Calculated properties

r²SCAN predicts that hexagonal Lu6YO12H3 (P-6, hexagonal) has a ΔH_f of -3.14 eV/atom.
r2SCAN+rVV10 predicts that tetragonal BeCd4Te5 (I-4, tetragonal) has a ΔH_f of -0.50 eV/atom.
r2SCAN+rVV10 predicts that orthorhombic Al4Sb2Te2Se (Cmc2_1, orthorhombic) has a ΔH_f of -0.46 eV/atom.
r²SCAN predicts that tetragonal AlInAu2Th (P4/nmm, tetragonal) has a ΔH_f of -0.65 eV/atom.
r²SCAN gives trigonal Al7In5N7 (P3m1, trigonal) a ΔH_f of -1.17 eV/atom.
GGA-PBEsol gives Ac3Co2Ni4B6C3 (I4/mmm) a ΔH_f of -0.33 eV/atom.
HSE predicts that trigonal ReK3O5 (P3_121, trigonal) has a ΔH_f of -1.80 eV/atom.
HSEsol gives triclinic TiCa4N4 (P-1, triclinic) a ΔH_f of -1.28 eV/atom.
HSE predicts that MoGa2 (P6222) has a ΔH_f of -0.04 eV/atom.
r2SCAN+rVV10 gives monoclinic Ta7Se2S (Cm, monoclinic) a ΔH_f of -0.50 eV/atom.
r²SCAN gives BiRu2O6 (P-31m) a ΔH_f of -1.17 eV/atom.
r²SCAN predicts that Nd2Sc13Hf15N30 (C2/m) has a ΔH_f of -2.04 eV/atom.